{"compound": "Nd/Al co-doped CaTiO3 perovskite (4 Nd replacing Ca and 4 Al replacing Ti per 8 f.u.)", "system": "single quasirandom configuration, fully relaxed at zero pressure", "method": "PBEsol", "remark": "not checked against measurements; the perovskite cell's tilts and polarity may come from its cation order", "total energy minus the combined energy of 0.5 CaTiO3 and 0.5 NdAlO3, each in the perovskite structure [meV per formula unit]": 58.5}